Computed values

When I on As's site in cubic BAs (F-43m) (with the pure elements as reservoirs) is calculated with rev-vdW-DF2 with HSE06 band edges (remark: not checked against measurements), the formation energy (EF = Eg/2) is 5.55 eV and the favoured charge state with the Fermi energy at the middle of the band gap is 1 e.